Mn3VCl8 (space group #166)
functional: r2SCAN+U+rVV10
distance to the next valence band of its spin: 0.01 eV

SrGdAuTe3 (space group Cmcm)
functional: r2SCAN+rVV10
distance to the next valence band of its spin: 0.05 eV